Calculated properties

formula & case & functional & remark & result \\
\hline
amorphous oxide of In and Zn in the atomic ratio 1:2 & Zn atom (bonded to 3 O and 1 H; to 4 O without the defect; 1.80 Å from the defect) at an O vacancy holding two H (charge 0; as two H on metals; the missing O was bonded to 1 In and 3 Zn; nearest metals Zn at 1.9 Å, Zn at 2.0 Å, In at 2.1 Å, Zn at 2.7 Å and Zn at 2.9 Å) & LAK on r²SCAN geometries & such values missed their lab check; a learned potential made the glass & zinc-67 quadrupolar coupling C_Q -28.5 MHz \\
Mo(C$_{6}$H$_{6}$)$_{2}$* → Mo(C$_{6}$H$_{6}$)* + C$_{6}$H$_{6}$* on NH/Mo(110) (NH precoverage = 9.1 nm⁻²) & slab cell with a surface area of 1.75 nm² & RPBE//rev-vdW-DF2 & the layer has a lower arrangement that the search missed; the barrier may be too high, as the path starts above the reactants' lowest state; the saddle has no imaginary mode on a rigid slab; the clean surface's value is doubtful; DFT didn't follow the whole path; it binds differently on the clean surface & change in transition-state energy from the clean surface, with both energies relative to the gas 2.21 eV \\